Calculated properties

At the PBEsol on r2SCAN+rVV10 geometries level, an unsupported ultrathin film of rutile-phase TiO2 (P42/mnm) consisting of 6 cation planes parallel to (110) (dopants in the second cation layer: 1 La for Ti and 1 interstitial H in a bare 2×1 cell of 38 Å²) (remark: the same calculation in r2SCAN+rVV10 missed its lab check) shows a segregation energy E_seg relative to the centre of the film (negative if favourable) of -0.564 eV per La. At the one-shot HSE06 on r2SCAN+rVV10 orbitals and geometries level, an unsupported 6-cation-layer Hf0.5Zr0.5O2 (001) slab cleaved from the monoclinic P21/c phase (Hf and Zr in alternate planes, 2×1 cell, bare, doped with 1 La for Hf and 1 interstitial H per 53 Å² cell, dopants in the second cation layer at the face with the lower vacuum level before doping) (remark: the same calculation in r2SCAN+rVV10 missed its lab check; includes a move of the H to the surface) shows a segregation energy E_seg relative to the centre of the film (negative if favourable) of -0.267 eV per La. At the LDA on r2SCAN+rVV10 geometries level, an unsupported 6-cation-layer HfO2 (111) slab cleaved from the monoclinic P21/c phase (unpassivated, 49 Å² cell containing 2 La_Hf and 1 oxygen vacancy, dopants in the second cation layer from the surface) (remark: the same calculation in r2SCAN+rVV10 missed its lab check) shows a segregation energy E_seg relative to the centre of the film (negative if favourable) of -0.720 eV per La. At the LDA on r2SCAN+rVV10 geometries level, an unsupported 6-cation-layer ZrO2 (001) slab cleaved from the monoclinic P21/c phase (2×1 in-plane supercell, bare slab, 2 La replacing Zr plus 1 O vacancy in a 54 Å² cell, dopants in the topmost cation layer) (remark: the same calculation in r2SCAN+rVV10 missed its lab check; includes a lasting rearrangement of the host; the doped film is only metastable with the dopants in the middle) shows a segregation energy E_seg relative to the centre of the film (negative if favourable) of -1.097 eV per La.